* ScAu2Al (Fm-3m): DFT-r2SCAN atomic volume 18 Å^3/atom
* HgIn₄Te₃ (P4̄3m): HSEsol atomic volume 37 Å^3/atom